Computed values

compound  space group  case  method  remark  result  experimental value
Cd3Te2S  P3m1  -  r2SCAN+rVV10  -  volume 31 Å³ per atom  -
RaSm₂Mo₄O₁₆(001)  #15  -  r2SCAN meta-GGA  4f levels left out  semilocal electron affinity 2.28 eV; semilocal ionisation energy 6.24 eV  -
ordered Mg₀.₂Hg₀.₈Te  #36  -  r2SCAN+rVV10  -  density 7.05 g/cm³; energy above competing phases 14 meV/atom; cohesive energy 2.05 eV/atom  -
Sr₂NiIrO₆  #87  -  r2SCAN meta-GGA  -  volume 12 Å³ per atom  -
HgCrTeO₆(11-2)  #15  -  HSE06, as a correction to r2SCAN+rVV10  about 0.5 eV less on a face of like energy  ionisation energy by HSE06 8.30 eV; electron affinity by HSE06 at the most stable face 5.68 eV  -
Fe₂Co₂Al₇  #166  -  r2SCAN meta-GGA  -  net moment 0.0 μB per atom  -
Au(SO₂)(AsF₆)  #14  -  r2SCAN+rVV10  -  depth of the self-trapped hole's level 1.18 eV; hole self-trapping energy 0.55 eV  -
Fe9O10  P-1  -  r2SCAN+U  -  energy of a vacancy of O in a face 4.10 eV  -
AcPt₂Al  #194  -  r2SCAN meta-GGA  -  bulk modulus 107 GPa  -
Hf₂N  #58  non-spin-polarized  r2SCAN meta-GGA  -  bulk modulus 200 GPa  -
Zn18W17MoN36  P-6m2  -  r2SCAN meta-GGA  -  density 11.51 g/cm³; energy above competing phases 36 meV/atom; cohesive energy 5.14 eV/atom  -
BiInSeS₂  #62  -  r2SCAN meta-GGA  -  energy of formation -0.6 eV per atom  -
TiTaAl₆(101)  #123  -  r2SCAN meta-GGA  -  work function 4.3 eV  -
CuHgInTe₃  #20  -  HSE06+D3  -  calculated least direct gap 0.81 eV; calculated band gap with spin-orbit coupling 0.55 eV; density 6.93 g/cm³; energy above competing phases 2 meV/atom  -
ordered Mg₀.₇₅Cd₀.₂₅S  #65  -  r2SCAN+rVV10, harmonic  -  lowest optical phonon at Γ (negative if imaginary) by r2SCAN 91 cm⁻¹; highest phonon at Γ without the LO shift by r2SCAN 335 cm⁻¹; lowest phonon among the waves that double the cell (negative if imaginary) by r2SCAN 66 cm⁻¹; most imaginary phonon (negative, or 0 if there is none) by r2SCAN 0 cm⁻¹; top of the phonon spectrum by r2SCAN 388 cm⁻¹; mean phonon frequency by r2SCAN 206 cm⁻¹  -
wurtzite-derived Mg₂PN₃  -  neutral vacant Mg site (VMg)  r2SCAN meta-GGA  -  change of the net moment by a vacancy 1.79 μB  -
Mo3Ni  Pm-3n  (310) surface, no spin  r2SCAN meta-GGA  -  work function 4.4 eV  -
Fe2Co3  I4/mmm  (110) surface, slab: large  r2SCAN meta-GGA  -  adsorption energy of H by r2SCAN -0.68 eV  -
LiNbO3-type ZnSnO₃  #161  -  r2SCAN+rVV10  -  bulk modulus 199 GPa  -
Li4OCl2  I4/mmm  -  r2SCAN meta-GGA  -  bulk modulus 44 GPa  -
GeV₃O₉  #9  -  r2SCAN+U  -  calculated least direct gap 0.90 eV  -
Fe₅Al₆  #139  -  r2SCAN meta-GGA  -  shear modulus 100 GPa; Young's modulus 236 GPa  -
Cr₆Ni₁₆Si₇ G phase  -  -  r2SCAN meta-GGA  -  bulk modulus 187 GPa  -
Ir₃Si₂  #164  -  DFT (PBEsol)  -  density 15.00 g/cm³; energy above competing phases -49 meV/atom; states at Fermi level 0.20 per eV per atom  Ir3Si2 (hexagonal, P63/mmc): density = 15.22 g/cm³
Ti₄PdZn  #123  -  r2SCAN+rVV10  -  net moment 0.0 μB per atom  -
In2Te  P-3m1  -  r2SCAN+rVV10  -  elongation of the equilibrium shape 1.01; flatness of the equilibrium shape 1; share of the equilibrium shape on its main form of face 30 %; mean surface energy of the equilibrium shape 0.395 J/m²; formation energy of a 5 nm particle -0.175 eV per atom; sphericity of the equilibrium shape 0.95  -
AgSn₂Sb₃  #71  -  r2SCAN meta-GGA  -  bulk modulus 62 GPa  -
ordered Ga₀.₈₇₅Al₀.₁₂₅As(110)  #216  -  HSE06, as a correction to r2SCAN+rVV10  -  ionisation energy by HSE06 5.34 eV; electron affinity by HSE06 at the most stable face 3.62 eV  -
SrCuP  #194  -  r2SCAN meta-GGA  -  volume 21 Å³ per atom  -
Ni₅Al₃  #65  -  r2SCAN meta-GGA  -  shear modulus 86 GPa; Young's modulus 223 GPa  Young's modulus = 196 GPa
Sc₃VO₆  #206  -  r2SCAN+U  -  density 4.06 g/cm³; energy above competing phases 14 meV/atom  -
MgCd7O8  Cm  -  HSEsol  -  net moment 0.0 μB per atom  -